compound, space group, method, remark, formation energy referenced to the R3m phases of Ga3AlNP3 and In3AlNP3 [meV/atom]
InGa5Al2N2P6, Cm, HSE06 hybrid DFT, doubtful: it includes the strain energy of another functional's geometry, 26.55